Simulation summary

## monoclinic ZrO2 (#14), oxygen divacancy (V_O–V_O), charge 0, on the O site with 4 Zr at 2.15 to 2.27 Å
r²SCAN results
remark: the vacancy's electrons may be shared out unevenly
net Bader charge of one zirconium atom located 3.4 Å from the centre of the defect: 2.40 e
mean QTAIM charge q(O) of 2 atoms 3.6 Å from the centre of the defect: -1.31 e
mean QTAIM charge q(O) of 2 atoms 3.8 Å from the centre of the defect: -1.38 e